DFT results

compound, method, remark, reaction enthalpy at 298 K [kJ/mol]
gas-phase reaction CHCCHCHCHO → CHCHCCH + HCO, rev-vdW-DF2//PBE0-D3(BJ), not checked against measurements, 411.9